DFT results

Calculations on orthorhombic Ga2AgNaBr8 (Amm2) with PBE+D3(BJ) yield an average bond length from Ag to its 4 closest atoms of 2.781 angstrom.
With GGA-PBEsol, we obtain for Ca3AgAu2PSb2 (Pm) an average bond length from Ag to its 4 closest atoms of 2.806 angstrom and an average bond length from Au to its 4 closest atoms of 2.804 angstrom.